Formula  Space group  System  Theory  Remark  Isotropic part of the ²⁵Mg hyperfine tensor [MHz]  Anisotropic ²⁵Mg hyperfine coupling constant b (A∥ = a + 2b) [MHz]
MgO  Fm-3m  Co on Mg's site, charge -1, spin 1, about Oh symmetry, nucleus: Mg with 6 O at 2.01 to 2.11 Å, 4.22 Å from the atom with the most spin, mean of 6 alike  r²SCAN on HSE06 geometries  the isotropic part lacks core polarization  -1.13  -0.13